Computed values

compound; symmetry; system; functional; bulk modulus [GPa]; measured
Hf2TiC2N; P3m1; -; PET-OMAD-S (machine-learned potential); 239; -
rutile SnO2; P42/mnm; -; DFT-PBEsol; 190; bulk modulus = 218 GPa (rutile, K' fixed at 7)
antifluorite lithium sulphide; Fm-3m; -; DFT-PBE; 41; bulk modulus = 52 GPa
2H-SnS2; P-3m1; -; PBE+D3(BJ); 37; bulk modulus = 27.9 GPa
WMoIrAg; Pmm2; -; DFT-r2SCAN; 271; -
zinc-blende aluminum arsenide; -; -; DFT-PBEsol; 72; bulk modulus = 74 GPa (zincblende)
ordered K0.5Na0.5; Pm-3m; -; DFT-PBEsol; 5; -
Na4I3F; Pm-3m; -; DFT-PBEsol; 19; -
zinc-blende InP; F-43m; -3% uniaxial strain along [001]; DFT-PBEsol; 69; unstrained InP (F-43m): bulk modulus = 72.47 GPa
Sc4AsP3; Pm-3m; -; PET-OMAD-S (machine-learned potential); 84; -
hexagonal nickel antimonide; -; -; MACE-MPA-0 (machine-learned potential); 109; -
B2 CuPd; Pm-3m; -; DFT-PBEsol; 186; -
ordered Ga0.5In0.5As; I-42d; -; DFT-PBEsol; 62; -
rock-salt barium selenide; -; -; DFT-PBEsol; 40; bulk modulus = 41.5 GPa
KBrF4; I4/mcm; -; PET-OMAD-S (machine-learned potential); 20; -
TaMoW2; P4/mmm; -; DFT-r2SCAN; 279; -